Simulation summary

DD-r²SCANH with spin-orbit coupling run on Mg4Nb2O9 [P-3c1] finished: calculated band gap = 6.45 eV
an optimally tuned hybrid with spin-orbit coupling run on SnGe2O6 [C2/c] finished: calculated band gap = 5.46 eV
DFT (r2SCAN) run on ScTi3N4 [Cmmm], isolated Mo solute atom finished: heat of solution of Mo = 0.10 eV, heat of solution of Mo at saturation = 0.17 eV, change of volume by one atom of Mo = 0.9 Å³
hybrid DFT (HSE06) run on LiSnF5 [C2/c] finished: calculated least direct gap = 7.26 eV
DFT (r2SCAN) run on Rb3Y(BO3)2 [P-3m1] finished: net magnetic moment = 0.00 μB per atom
r²SCAN+rVV10 run on Y2SiTe [R-3m] finished: shear modulus = 42 GPa, Young's modulus = 105 GPa
DFT (r2SCAN) run on (111)-oriented Fe5Ga3 surface [Cmmm] finished: surface energy = 1.71 J/m²
DFT (r2SCAN) run on Y15MoAu16 [Fm-3m] finished: density = 10.45 g/cm³, energy above competing phases = 109 meV/atom, cohesive energy = 4.63 eV/atom, states at Fermi level = 0.47 per eV per atom
r²SCAN+rVV10 run on ZnSiBiSb [R3m] finished: density = 6.11 g/cm³, energy above competing phases = 245 meV/atom, cohesive energy = 2.74 eV/atom, states at Fermi level = 0.29 per eV per atom
DFT (r2SCAN) run on Ti6CoAs2 [P-62m] finished: volume = 15.5 Å³ per atom
DFT (r2SCAN) run on Hf6CoAl2 [P-62m] finished: bulk modulus = 124 GPa
r²SCAN+U, quasi-harmonic to first order run on YMoO3 [Pnma] finished: mean linear thermal expansion at 300 K by r2SCAN+U = 7.0 10⁻⁶/K, mean linear thermal expansion from 300 to 1000 K by r2SCAN+U = 8.1 10⁻⁶/K, mean Grüneisen parameter at 300 K by r2SCAN+U = 1.40, thermal pressure coefficient at 300 K by r2SCAN+U = 3.71 MPa/K
DFT (r2SCAN) run on V5Ge [Cmmm] finished: bulk modulus = 195 GPa
r²SCAN+rVV10 run on BaGe2P2 [P4_2mc] finished: shear modulus = 36 GPa, Young's modulus = 89 GPa
DFT (r2SCAN) run on (312)-oriented Ti6InBi surface [Pm-3] finished: surface energy = 1.68 J/m²
DFT (r2SCAN) run on wurtzite cadmium telluride finished: density = 5.66 g/cm³, energy above competing phases = -333 meV/atom, cohesive energy = 2.24 eV/atom [measured: density 5.9 g/cm³ (wurtzite, 300 K); CdTe (zincblende, F-43m): cohesive energy 2.08 eV per atom]
HSE06, as a correction to r²SCAN+rVV10 run on (111)-oriented thenardite-type cadmium orthosilicate surface finished: ionisation energy by HSE06 = 6.23 eV, electron affinity by HSE06 = 2.98 eV
a search for surface states (r²SCAN) run on Cu2BeSiTe4 [I-4], face: (1 0 2) finished: calculated part of the gap that surface states fill = 0.82 eV
DFT (r2SCAN) run on (121)-oriented Sc2Pt3Si5 surface [Ibam] finished: adsorption energy of whole H2S in r2SCAN = -0.83 eV
hybrid DFT (HSE06) run on Ag7AuAl8O16 [P-6m2] finished: net magnetic moment = 0.00 μB per atom
DFT (r2SCAN) run on Mn24Fe5 [Fmm2] finished: formation energy = 0.12 eV per atom
Boltzmann equation in r²SCAN+U, with Mg's mass set to 40.1 run on MgZn7Ni8O16 [R-3m], temperature: 300, mass of: Mg, mass: 40.1 finished: mean width of the phonons, as a share of their frequency, at 300 K by the Boltzmann equation in r2SCAN+U, with one element's mass changed = 3.24 %, share of the heat-carrying phonons' scattering that is by four-phonon collisions at 300 K by the Boltzmann equation in r2SCAN+U, with one element's mass changed = 10.9 %, free path beyond which half of the heat is carried at 300 K by the Boltzmann equation in r2SCAN+U, with one element's mass changed = 53.9 nm
DFT (r2SCAN) run on (100)-oriented YCu6In6 surface [Immm] finished: work function = 4.24 eV
r²SCAN, against HSE06's band edges run on PbS2 [I4/mcm], interstitial Pd finished: defect's donor level, below the conduction-band bottom = 0.44 eV, defect's deepest level, from the nearer band edge = 0.09 eV
DFT (r2SCAN) run on Ti2FeSi2 [C2/m] finished: density = 4.94 g/cm³, energy above competing phases = 59 meV/atom, cohesive energy = 5.32 eV/atom, states at Fermi level = 0.42 per eV per atom
DFT (r2SCAN) run on Zr6N5 [C2/m], dilute Pt solute finished: heat of solution of Pt = 1.80 eV, heat of solution of Pt at saturation = 4.21 eV, change of volume by one atom of Pt = 18.1 Å³
r²SCAN+rVV10 run on α-phosphorus heptasulfide finished: bulk modulus = 12 GPa
DFT (r2SCAN) run on ScTi2N [Cmmm] finished: shear modulus = 74 GPa, Young's modulus = 187 GPa
r²SCAN+rVV10 run on InNbO3 [R-3] finished: density = 5.05 g/cm³, energy above competing phases = 87 meV/atom, cohesive energy = 5.90 eV/atom
DFT (r2SCAN) run on huntite-type terbium aluminum borate finished: density = 4.38 g/cm³, energy above competing phases = -12 meV/atom
DFT (r2SCAN) run on (001)-oriented Zr2SeS2 surface [C2/m] finished: surface energy = 0.57 J/m²
r²SCAN, against HSE06's band edges run on pyrochlore-type scandium disilicate, F_i finished: defect's donor level, below the conduction-band bottom = 3.99 eV, defect's acceptor level, above the valence-band top = 1.68 eV, defect's deepest level, from the nearer band edge = 1.68 eV